First-principles data

- TbCuS2 (P21/c), (001) facet, top layer a half-occupied layer of S, then Cu, from the bulk band edges: DFT-HSE06 (remark: 4f levels left out) conduction band minimum below the vacuum level 3.76 eV
- fluorite zirconia, (331) facet, top layer O, then Zr, from the bulk band edges: DFT-r2SCAN conduction band minimum below the vacuum level 2.31 eV [measured: ZrO2 (phase not stated): electron affinity 2.4 eV]